{"compound": "MoGaO4", "space_group": "I41md", "method": "PET-OMat-S (machine-learned potential)", "elastic constant C44 [GPa]": 94.72, "Hill-averaged Poisson ratio": 0.300, "aggregate compressional wave velocity VP [km s⁻¹]": 7.425, "transverse wave speed cT in a polycrystalline solid [km s⁻¹]": 3.966, "Debye characteristic temperature from elastic data [K]": 593.4}
{"compound": "CaTi2O4", "space_group": "Cmcm", "system": "Lu at the Ca position (LuCa), on 1 of 6 sublattice sites", "method": "r2SCAN meta-GGA", "unit-cell edge length a [Å]": 3.082, "b [Å]": 9.676, "cell parameter along the c axis [Å]": 10.03, "⟨d⟩ from the doped site to its 6 NNs [Å]": 2.273, "relative change in volume per atom [%]": -0.022}
{"compound": "MgLu2Ge2", "space_group": "P4/mbm", "system": "(100) surface, 7.1 Å film", "method": "HSE06 hybrid DFT", "calculated bandgap [eV]": 0.0}
{"compound": "MgYPt2(110) slab", "space_group": "Fm-3m", "system": "9.4 Å thick layer", "method": "r2SCAN meta-GGA", "average DOS within approximately ±0.2 eV of the Fermi level [states/eV per atom]": 0.431}